compound  space group  system  functional  result
Y₂Ge₃Te₆  C2/m  -  r2SCAN+rVV10  formation enthalpy -0.72 eV/atom
HfTi₂C₂  P3̄m1  -  r2SCAN  V/N 13.1 Å³ per atom
NiAs-type magnesium selenide  -  (202̄3) surface  r2SCAN  surface energy σ 0.65 J/m2
orthorhombic perovskite YGaO₃  -  -  r2SCAN  mass per unit volume 6.25 g/cm3; formation energy with respect to competing phases 31 meV per atom; E_coh per atom 6.10 eV/atom